Computed values

r2SCAN run on Ag₃Ga₇ (space group C2/m, #12) finished: mean Bader charge (Ag) = -0.20 e, mean Bader charge (Ga) = 0.09 e